ScMo$_{2}$O$_{6}$(211) slab (P4$_{2}$/mnm, tetragonal) / r²SCAN / surface energy 1.1 J/m2